Task: estimate the r2SCAN+rVV10 result for F2 adsorption on fluorinated rutile-phase TiO2(110) (5.2 F_t and 5.2 F_br per nm²) (molecular adsorbate, areal density 0.87 nm⁻²) (remark: the surface is metastable, as it has a lower form; at best metastable, as a reacted form is lower in r2SCAN+rVV10).
Answer: E_def,surf 0.00 eV, adsorbate preparation energy 0.00 eV, interaction term of the adsorption energy, with adsorbate and surface in their deformed geometries -0.16 eV, ΔE_c,nl on adsorption (nonlocal dispersion term) -0.09 eV, ΔZPVE upon adsorption 0.02 eV and highest harmonic wavenumber of the adsorbate 1035 cm^-1